DFT results

β-Si3N4(0001) with 6.0 NH2 and 6.0 NH per nm², surface N atom (bonded to 2 H and Si, and to Ti of the adsorbate; donating an H bond to N; 0.1 Å above the adsorbate-free surface's top heavy atom) beside intact adsorbed Ti(OiPr)4, coverage 0.67 per nm²; r²SCAN+rVV10; N–H bond length 1.02 Å; N–Si bond length 1.77 Å; interatomic distance of the N-Ti bond (substrate to adsorbate) 2.39 Å; H···A contact length of the donated hydrogen bond (A = N) 2.17 Å